[r2SCAN] Zr2CoAl3 [R-3m, No. 166]: magnetic-moment-induced volume change ΔV/V = 1.68 %, magnetic deformation Σ_M = 0.48 %